1. C9H12N2O (space group P21): r²SCAN+rVV10 formation energy -0.20 eV/atom
2. Hf2Ni2Cu (space group P4/mbm): r²SCAN mean interband ε2 from 800 to 2500 nm 39